Simulation summary

GaInCu [P4₂/mmc, No. 131]; DFT-r2SCAN; Fermi-level density of states: 0.31 per eV per atom
In7Sn5Bi [Cm]; DFT-r2SCAN; Fermi-level density of states: 0.43 per eV per atom
GaFe₆Ge [P4/mmm, No. 123]; DFT-r2SCAN; Fermi-level density of states: 0.54 per eV per atom
Sn₄Pd₃MgSr₂ [P4̄m2, No. 115]; DFT-r2SCAN; Fermi-level density of states: 0.46 per eV per atom
Al₅PtV₆ [Immm, No. 71]; DFT-r2SCAN; Fermi-level density of states: 0.35 per eV per atom
SnRh₄Y₃ [R3̄m, No. 166]; DFT-r2SCAN; Fermi-level density of states: 0.72 per eV per atom
ZrU₂Li₆N₆ [P3̄1m, No. 162]; DFT-r2SCAN; Fermi-level density of states: 0.38 per eV per atom
GaPdRhSc [I4̄m2, No. 119]; DFT-r2SCAN; Fermi-level density of states: 0.29 per eV per atom
Au₂MgBa [Pnma, No. 62]; DFT-r2SCAN; Fermi-level density of states: 0.50 per eV per atom
IrNi₃Sc₄ [Pmmm, No. 47]; DFT-r2SCAN; Fermi-level density of states: 0.59 per eV per atom
AlInSc₂ [Pmmm, No. 47]; DFT-r2SCAN; Fermi-level density of states: 0.51 per eV per atom
Y3CSb [Cmmm]; DFT-r2SCAN; Fermi-level density of states: 0.46 per eV per atom
MgAgAuIn [F-43m]; DFT-r2SCAN; Fermi-level density of states: 0.22 per eV per atom
Pu₂NaF₆ [I4/mmm, No. 139]; r2SCAN+U; Fermi-level density of states: 0.63 per eV per atom
AlPd₅Ge [P4/mmm, No. 123]; DFT-r2SCAN; Fermi-level density of states: 0.26 per eV per atom
Ni₄Sr₃P₄ [Immm, No. 71]; DFT-r2SCAN; Fermi-level density of states: 0.57 per eV per atom